Q: What does r²SCAN+rVV10 give for InGeTe$_2$ (10$\bar{1}$1) [R$\bar{3}$m, no. 166]?
A: The vacuum work function is 4.3 eV.